Formula; Space group; System; Method; Volume per atom [A^3/atom]
Ti2Ru7; #69; +0.5% uniaxial strain along [001]; GGA-PBEsol; 14
MgCd2Zn3Te6; Pmm2; -; r²SCAN; 32